Ga2SeTe in No. 187, P-6m2 site ordering, fraction of unlike pairs = 5% | PBE+D3(BJ) | hole mass (harmonic mean over directions): 0.145 m_e | energy relative to the P-6m2 order with 30% unlike pairs: -0.334 meV/atom